{"formula": "Sc-Ru-Pd-In compound Sc3Ru2PdIn3", "sg": "P-62m, #189", "case": "(10-10) surface plane, 13.2 Å thick film", "xc": "HSE06 hybrid DFT", "remark": "doubtful: it includes the strain energy of another functional's geometry", "surface energy σ [J/m²]": 1.4}
{"formula": "Nb-V-Mo compound NbV2Mo", "sg": "P4/mmm, #123", "case": "(110) surface plane, 4.3 Å thick film", "xc": "r²SCAN+SOC", "surface energy σ [J/m²]": 2.6}